First-principles data

When TS2 for the aqueous ClO⁻ oxidation of the Si-Ge bond in the SiH(OH)2-GeH3 cluster model of SiGe (3 further explicit waters, etchant at 1 mol/L, multistep oxidation; at this point: Ge-O forms, Si-Ge breaks and O-Cl breaks) is calculated with ωB97M-V/SMD//B3LYP-D4, the Si–Ge(leaving group) Wiberg bond index is 0.71, the q_IAO(central Si) is 1.34 e and the IAO charge on the leaving Ge is 0.08 e.

We ran r²SCAN with HSE06 band edges on Sn on the Ti site in rhombohedral barium metatitanate and found that its only stable charge state is 0.00 e.

We ran rev-vdW-DF2 on the band of the antisymmetric B-F stretch of F bonded to B (one mode per cell) at the reacting site before the step F* + BF2* → BF3 (earlier: BF3 dissociates at its bond to F) on clean (111) surface of rhodium (in-plane cell area of 1.0 nm²) (remark: such values missed their lab check in r2SCAN+rVV10) and found that its vibrational frequency in the harmonic approximation is 1159 cm⁻¹.

We ran r²SCAN on HSE06 geometries on Hf on the La site paired with Hf on the La site in A-lanthanum sesquioxide (defect charge +1, electron spin 1/2, point symmetry ~C1) (remark: this charge is never the stable one) and found that its N↑ − N↓ summed over all Hf atoms is 0.12 electrons, its N↑ − N↓ summed over all La atoms is 0.43 electrons and its N↑ − N↓ summed over all O atoms is 0.44 electrons.

When a Zn atom (bonded to 4 O at 1.90 to 1.98 Å) in amorphous Ga-Zn-O with Ga:Zn = 1:5 (non-defective cell, melt-quench realization 6) is calculated with LAK on r²SCAN geometries (remark: such values missed their lab check; a learned potential made the glass), the nuclear quadrupole coupling constant C_Q of ⁶⁷Zn is -17.6 MHz.

When the polar Pca2₁ phase of ZrO2 with 12.5 cat.% Ce ((001) epitaxial film, +2% biaxial strain, alloy modeled by one Zr28Ce4O64 SQS, polarization reversal of 32 formula units along the lowest path found without constraints) is calculated with HSE06 on r²SCAN+rVV10 geometries (remark: not checked against measurements; the path passes a structure below both polar states), the ferroelectric switching barrier is 3.6 meV per formula unit.

We ran DFT (PBEsol) on the band of the bend of OH bonded to Si (mixed with the Si-O stretch of OH bonded to Si; motion of the slab's own bonds; one mode per cell) at the reacting site before the step O-H* + HfCp(NMe2)3 → O-Hf(NMe2)3* + CpH on (101) surface of α-cristobalite SiO2 with 4.9 Q³ silanols/nm² (in-plane cell area of 1.6 nm²) (remark: not checked against measurements; rough, from few k-points) and found that its infrared intensity per cell, sum of the two in-plane polarizations is 110 km/mol.

When a Ga atom (bonded to 4 O at 1.80 to 1.86 Å) in amorphous Ga-Zn-O with Ga:Zn = 2:1 (non-defective cell, melt-quench realization 4) is calculated with LAK on r²SCAN geometries (remark: such values missed their lab check; a learned potential made the glass), the ⁷¹Ga NMR quadrupolar coupling parameter C_Q is -18.0 MHz.

We ran hybrid DFT (HSE06) on B on Mg's site next to N on O's site in MgO (Fm-3m) (charge -1, spin 1/2, about Cs symmetry, nucleus: N with 1 B at 1.42 Å and 5 Mg at 2.09 to 2.21 Å, part of the defect, 1.42 Å from the atom with the most spin) (remark: this charge is never the stable one) and found that its site-projected net spin of p character (PAW sphere) is 0.025 electrons.

We ran r²SCAN molecular dynamics on one impact of a neutral 15 eV Ar atom on WS2 monolayer (0° incidence (along the surface normal), flight line 0.49 Å from S at the top and 1.42 Å from W 1.6 Å beneath the top, slab temperature 0 K, depth = distance below the highest host atom, negative if above) (remark: one trajectory, not a mean) and found that its projectile's kinetic energy 1.3 fs into the simulation is 15.01 eV, its projectile's kinetic energy 8.9 fs into the simulation is 14.90 eV, its projectile's kinetic energy 16.7 fs into the simulation is 13.87 eV, its projectile's kinetic energy 25.1 fs into the simulation is 8.95 eV, its projectile's kinetic energy 29.3 fs into the simulation is 5.47 eV and its projectile's kinetic energy 42.4 fs into the simulation is 1.10 eV.

When Zn2SnO4 (P4122) doped with 3.1×10^21 cm^-3 Cl on O sites (6.25% substitution) (periodic array of neutral dopants, site beside 3 Zn and 1 Sn, at the undoped r2SCAN lattice, no spin-orbit coupling) is calculated with DFT (r2SCAN) (remark: the same calculation in HSE06 missed its lab check), the computed change in E_g on adding as many electrons to the undoped host in jellium is -0.042 eV, the increase in the optical gap ΔE_g,opt (undoped host, equal electron density in jellium) is 1.892 eV, the m*_e,opt of the undoped host at matched carrier density with jellium compensation is 0.585 m0 and the unscreened free-carrier plasma energy of the undoped crystal with as many electrons and a uniform neutralising background is 2.70 eV.

When interstitial As in Zn4SeS3 (P-43m) (an ordered alloy) is calculated with DFT (r2SCAN) (remark: the spin is unsure; a lower state may be missing), the number of unpaired electrons in the +1 charge state is 0.0, the number of unpaired electrons in the 0 charge state is 1, the number of unpaired electrons in the -1 charge state is 0.0 and the μ_As in the PAW sphere at defect charge state q = 0 is 0.36 Bohr magnetons.